DFT results

At the r2SCAN level, ThHfN2 [R-3m] shows a shear modulus of 144 GPa and a Young's modulus of elasticity of 354 GPa.
According to r²SCAN+rVV10, the (001) surface of Ag4Bi4O4S5 [I4/mmm] has a specific surface energy of 0.3 J m⁻².